According to HSE06 hybrid DFT, CuPt2Cr (space group P4/mmm, No. 123) has a computed band gap Eg of 0.00 eV.
According to HSE06 hybrid DFT, SrN6 (space group P21/m) (+0.5% uniaxial strain along [100]) has a computed band gap Eg of 5.19 eV.